DFT results

- a-InGaZnO$_{4}$ (low density, 4.75 g/cc), O atom (bonded to 2 In and 1 Ga; to 3 In and 1 Ga without the defect; 3.19 Å from the defect) at interstitial H (charge -1; as a hydroxyl; nearest metals Zn at 2.5 Å, In at 2.7 Å, In at 2.7 Å, Ga at 2.9 Å and Ga at 3.6 Å): DFT (r2SCAN) (remark: not checked against measurements; a learned potential made the glass; it may ionize in a larger cell; metals trap two of the electrons, and in HSE06 such forms are almost never as stable as charge +1; without the cell's charged background, about 0.2 eV higher per unit of positive charge; with the core hole its sign may differ) initial-state O 1s binding-energy shift (relative to its element's mean in the defect-free film) -1.01 eV, initial-state O 1s binding-energy shift (relative to the same atom without the defect) -0.54 eV
- a-InGaZnO (In:Ga:Zn = 2:1:1), O atom (bonded to 1 Ga and 3 Zn; 3.65 Å from the defect) at interstitial H (charge +1; as a hydroxyl; nearest metals Zn at 2.5 Å, Ga at 2.5 Å, In at 2.6 Å, Ga at 2.7 Å and In at 2.8 Å): DFT (r2SCAN) (remark: not checked against measurements; a learned potential made the glass; without the cell's charged background, about 0.2 eV higher per unit of positive charge; with the core hole its sign may differ) initial-state O 1s binding-energy shift (relative to its element's mean in the defect-free film) 0.43 eV, initial-state O 1s binding-energy shift (relative to the same atom without the defect) -0.07 eV
- a-InGaZnO (In:Ga:Zn = 1:3:2), O atom (bonded to 2 Ga and 2 Zn; 2.97 Å from the defect) at an O vacancy holding one H (charge +1; as H on metal; the missing O was bonded to 1 In, 1 Ga and 2 Zn; nearest metals Ga at 1.8 Å, Zn at 1.9 Å, In at 2.4 Å, Zn at 2.6 Å and Ga at 3.6 Å): DFT (r2SCAN) (remark: not checked against measurements; a learned potential made the glass; without the cell's charged background, about 0.2 eV higher per unit of positive charge; with the core hole its sign may differ) initial-state O 1s binding-energy shift (relative to its element's mean in the defect-free film) 0.65 eV, initial-state O 1s binding-energy shift (relative to the same atom without the defect) -0.10 eV
- amorphous Ga2O3, O atom (bonded to 4 Ga; 1.89 Å from the defect) at interstitial H (charge +1; as a hydroxyl; nearest metals Ga at 2.3 Å, Ga at 2.4 Å, Ga at 2.5 Å, Ga at 2.7 Å and Ga at 3.1 Å): DFT (r2SCAN) (remark: not checked against measurements; a learned potential made the glass; without the cell's charged background, about 0.2 eV higher per unit of positive charge; with the core hole its sign may differ) initial-state O 1s binding-energy shift (relative to its element's mean in the defect-free film) 0.13 eV, initial-state O 1s binding-energy shift (relative to the same atom without the defect) 0.28 eV
- a-InGaZnO (In:Ga:Zn = 3:1:1), O atom (bonded to 3 In; 2.37 Å from the defect) at interstitial H (charge +1; as a hydroxyl; nearest metals In at 2.5 Å, In at 2.8 Å, In at 2.9 Å, In at 3.1 Å and In at 3.1 Å): DFT (r2SCAN) (remark: not checked against measurements; a learned potential made the glass; without the cell's charged background, about 0.2 eV higher per unit of positive charge; with the core hole its sign may differ) initial-state O 1s binding-energy shift (relative to its element's mean in the defect-free film) 0.46 eV, initial-state O 1s binding-energy shift (relative to the same atom without the defect) 0.31 eV
- a-InGaZnO (In:Ga:Zn = 1:4:1), O atom (bonded to 3 Ga; 3.88 Å from the defect) at an O vacancy (charge +2; the missing O was bonded to 1 In and 2 Ga; nearest metals Ga at 2.4 Å, In at 2.5 Å, Ga at 2.9 Å, Ga at 2.9 Å and Ga at 3.3 Å): DFT (r2SCAN) (remark: not checked against measurements; a learned potential made the glass; without the cell's charged background, about 0.2 eV higher per unit of positive charge; with the core hole its sign may differ) initial-state O 1s binding-energy shift (relative to its element's mean in the defect-free film) -0.06 eV, initial-state O 1s binding-energy shift (relative to the same atom without the defect) 0.29 eV
- a-InGaZnO (In:Ga:Zn = 10:1:1), O atom (bonded to 4 In; 3.14 Å from the defect) at an O vacancy holding two H (charge +2; as one H on metal and a hydroxyl; the missing O was bonded to 4 In; nearest metals In at 2.1 Å, In at 2.2 Å, In at 2.3 Å, In at 2.3 Å and In at 3.4 Å): DFT (r2SCAN) (remark: not checked against measurements; a learned potential made the glass; without the cell's charged background, about 0.2 eV higher per unit of positive charge; with the core hole its sign may differ) initial-state O 1s binding-energy shift (relative to its element's mean in the defect-free film) 0.12 eV, initial-state O 1s binding-energy shift (relative to the same atom without the defect) 0.09 eV
- a-InGaZnO (In:Ga:Zn = 5:1:3), O atom (bonded to 2 In and 2 Zn; 3.88 Å from the defect) at interstitial H (charge +1; as a hydroxyl; nearest metals Zn at 2.4 Å, In at 2.7 Å, Ga at 2.8 Å, In at 2.8 Å and Zn at 3.0 Å): DFT (r2SCAN) (remark: not checked against measurements; a learned potential made the glass; without the cell's charged background, about 0.2 eV higher per unit of positive charge; with the core hole its sign may differ) initial-state O 1s binding-energy shift (relative to its element's mean in the defect-free film) 0.35 eV, initial-state O 1s binding-energy shift (relative to the same atom without the defect) 0.11 eV